Simulation summary

Formula  Space group  System  Theory  Formation energy with Fermi level in mid gap [eV]
GaLaOS2  Pbcm, orthorhombic  F substituting for O, optimal growth conditions for forming the defect  r2SCAN with HSE06 band edges  1.50